Computed values

* formation of [Al(C2O4)(H2O)4]⁺ from [Al(H2O)6]³⁺ and C2O4²⁻ in aqueous solution with release of 2 H2O, ligand, in any protonation state: oxalate: DLPNO-CCSD(T)/CBS//B3LYP-D4 plus ωB97M-V/SMD solvation with no outer waters (remark: the same calculation in ωB97M-V/SMD missed its lab check; the method's mean absolute error on like measurements is 9.5 log units) log10 of the binding constant at 25 °C 25.6